Computed values

crystal  space group  case  theory  remark  result
Mg₂Pb₃S₅  R-3m, rhombohedral  [1-100] axis strained uniaxially by +2%  DFT-r2SCAN  -  lowest optical phonon at the zone centre (negative if imaginary) 35.45 cm⁻¹
BaSr₂Bi₂  P-3m1, trigonal  -  GLLB-SC  -  hole mass (harmonic mean over directions) 0.405 m_e
BaGaSi  P-6m2, hexagonal  -  PET-OMAD-S (machine-learned potential)  -  highest zone-centre vibration of the computed cell 339.1 cm⁻¹
Be2HgSSe2  Cmc21  -  vdW-DF3-opt2  -  hole mass (harmonic mean over directions) 0.409 m_e
SrCa2Ga4  Immm  +3.6% biaxial strain in the (001) plane, other dimensions held  DFT-HSE06  -  density of states within about 0.2 eV of the Fermi level 0.410 states/eV per atom; energy relative to the unstrained cell 20.63 meV/atom; mean in-plane stress, positive in tension 3.139 GPa
YScIn₂N₄  I4/mmm, tetragonal  P = 8 GPa  DSH+SOC  -  calculated smallest direct gap 1.582 eV
BaSeSO₆  R3, rhombohedral  -  HSE06+D3  -  calculated smallest direct gap 5.495 eV
CrAl  Pm-3m, cubic  -  GW (G0W0@PBEsol)  not the ground state  calculated band gap 0.00 eV